With PET-OMat-S (machine-learned potential), we obtain for rhombohedral PbZnTe$_{2}$ (space group No. 166) (at 2 GPa) an atomic volume of 28.2 Å³/atom.